First-principles data

Crystal	Space group	Case	Method	Remark	Electron effective mass [m_e]
AgCu7O4	P2/m	-	DFT-r2SCAN	-	2.66
ordered Ti0.5Zr0.5O2	R-3m	under 5 GPa pressure	DFT-r2SCAN	doubtful	2.04
MgHfO3	P4mm	-	PBEsol+U	-	0.40
ordered Ga0.5Al1.5O3	Cm	(001)-plane biaxial strain: -1.5%	DFT-PBEsol	-	0.36
rutile-type CaBr2	-	under 3 GPa pressure	DFT-PBE	-	0.74
PbTiO3	Pm-3m	using the PbHfO3 cell parameters	DFT-PBEsol	doubtful	0.76
Au2PbS3	Cc	+0.5% strain applied along the [010] axis	PBE+D3	-	0.35
AuCu2I3	P3m1	-	DFT-PBE	-	0.11
MgZnO2	R-3m	-1% biaxial strain in the (0001) plane	GLLB-SC	-	0.33
GeSe	-	nanosheet, in-plane uniaxial ε = -1.6%, ⊥ shortest lattice translation	LAK	-	0.33
M'-type YTaO4	-	(100)-plane biaxial strain: +3%	DFT-PBE	-	1.92
Sc4InBN6	P3m1	-	DFT-r2SCAN	-	0.32